Calculated properties

When Ni3RhGa4 in I4/mmm is calculated with r²SCAN, the magnetic moment is 0.00 μB/atom.
When holmium tetraboride in P4/mbm is calculated with r²SCAN, the states at the Fermi level per eV per atom of its element (Ho 5d) is 0.22 and the states at the Fermi level per eV per atom of its element (B 2p) is 0.057.
We ran r²SCAN on ScMgAgGa in F-43m and found that its interband ε2 (3 eV) is 19 and its interband ε2 (5 eV) is 6.6.
When SrY3Co in Pm-3m is calculated with r²SCAN, the volume is 31.8 Å³/atom.
When Ca2NiIr3Ge4 in P-4m2 is calculated with r²SCAN, the hydrostatic bulk modulus is 132 GPa.
When ZnNbF6 in P-1 is calculated with r²SCAN, the magnetic moment is 0.12 μB/atom.
We ran r²SCAN on CaY2MgAu4 in R-3m and found that its mean Bader basin volume (Ca) is 12.9 Å³, its mean Bader basin volume (Y) is 15.2 Å³, its mean Bader basin volume (Mg) is 6.7 Å³ and its mean Bader basin volume (Au) is 30.9 Å³.
When Ir2CuB in Cmcm is calculated with r²SCAN, the states at Fermi level with spin-orbit coupling is 0.61 per eV per atom and the cohesive energy with spin-orbit coupling is 5.84 eV/atom.